Simulation summary

| crystal | system | method | remark | result |
|---|---|---|---|---|
| bare rutile TiO2(110) | C atom (in C5HF6O2; bonded to O and 2 C; one of 2 alike) of reacted hexafluoroacetylacetone (enol) (split into C5HF6O2 (on Ti) and H (on O)), coverage 0.87 per nm² | r2SCAN+rVV10 | other products may be lower | bonded C–O distance 1.26 Å; C-C bond length (min) 1.39 Å; maximum C–C bond length 1.54 Å; vertical position with respect to the top non-H surface atom prior to adsorption 1.7 Å |
| clean β-Si3N4(10-10) slab | C atom (in C2H3O2; bonded to 2 O and C) of reacted acetic acid (split into C2H3O2 (on Si) and H (on N)), adsorption density 0.76 nm⁻² | r2SCAN+rVV10 | other products may be lower | bonded C–O distance 1.28 Å; d_C-C 1.48 Å; vertical position with respect to the top non-H surface atom prior to adsorption 2.6 Å |